MACE-MPA-0 (machine-learned potential) gives NbPtCu4 (F-43m) ((110)-plane biaxial strain: +0.8%) a lowest optical phonon at the zone centre (negative if imaginary) of 83.25 cm⁻¹. MACE-MPA-0 (machine-learned potential) predicts that InAu2Sb (Pm) (+1.5% uniaxial strain along [010], other dimensions held) has a lowest optical phonon at the zone centre (negative if imaginary) of 29.34 cm⁻¹. DFT (PBEsol) predicts that Mg2NiZn3 (R-3m) has a lowest optical phonon at the zone centre (negative if imaginary) of 92.27 cm⁻¹. HSE06 hybrid DFT gives BaLaTe2 (R-3m) a lowest optical phonon at the zone centre (negative if imaginary) of 83.06 cm⁻¹. r2SCAN meta-GGA predicts that TaWMoN3 (R3) has a lowest optical phonon at the zone centre (negative if imaginary) of 151.2 cm⁻¹. DFT (PBEsol) predicts that Ga3AlN2P2 (Cmm2) (remark: doubtful: differences from other cells or methods may come from unequal k-meshes, smearings or other settings) has a lowest optical phonon at the zone centre (negative if imaginary) of 120.8 cm⁻¹. r2SCAN meta-GGA predicts that Cd2HgZnTe4 (P3m1) ([0001], [11-20] shear strain component = +4.5%) has a lowest optical phonon at the zone centre (negative if imaginary) of 19.04 cm⁻¹. rev-vdW-DF2 predicts that SrCaI4 (P2/m) ((100)-plane biaxial strain: +2%) has a lowest optical phonon at the zone centre (negative if imaginary) of 34.84 cm⁻¹. DFT (PBEsol) predicts that Ga3In2Bi5 (I-4m2) has a lowest optical phonon at the zone centre (negative if imaginary) of 23.25 cm⁻¹. HSE06 hybrid DFT gives ScZrRh2 (Fm-3m) a lowest optical phonon at the zone centre (negative if imaginary) of 113.9 cm⁻¹. r2SCAN meta-GGA predicts that Au3AgZn4 (R-3m) ([0001], [11-20] shear strain component = +1.12%) has a lowest optical phonon at the zone centre (negative if imaginary) of 38.13 cm⁻¹. SOGGA predicts that Ag2RbPS4 (I-42m) (lattice parameters set to Na2RbPS4 values) has a lowest optical phonon at the zone centre (negative if imaginary) of -27.44 cm⁻¹, a mean electronic relative permittivity of 5.853, a long-wavelength refractive index (mean over directions) of 2.419 and a birefringence (extraordinary less ordinary index) of -0.190. DFT-LDA predicts that Ti2SiC (P4/mmm) (ε_[100] = +1%, uniaxial) has a lowest optical phonon at the zone centre (negative if imaginary) of 55.01 cm⁻¹. r2SCAN meta-GGA gives Ti3GeO8 (Pmmm) (remark: doubtful: two programs disagree under PBEsol) a lowest optical phonon at the zone centre (negative if imaginary) of -60.64 cm⁻¹. DFT (PBEsol) predicts that AlIn2Se2S2 (C2/m) has a lowest optical phonon at the zone centre (negative if imaginary) of 51.62 cm⁻¹. r2SCAN meta-GGA predicts that YbNi2Si2 (I4/mmm) ((100)-plane biaxial strain: +0.75%) has a lowest optical phonon at the zone centre (negative if imaginary) of 128.4 cm⁻¹.